Simulation summary

According to DFT (LDA), rhombohedral Be2Zn3Se5 in #160 has a calculated band gap of 1.65 eV.
According to N12, orthorhombic PdCu3Ag5 in #44 has a density of states within about 0.4 eV of the Fermi level of 0.261 states/eV per atom and an energy of mixing from PdCu8 and PdAg8 in the I4/mmm structure of 63.06 meV/atom.